{"compound": "perovskite CaCrO3", "system": "bands: r2scan, kelvin: 600", "method": "r2SCAN+DMFT on the frontier bands at 600 K, paramagnetic", "long-lived local moment along one axis from paramagnetic DMFT on the frontier bands [μ_B]": 1.9}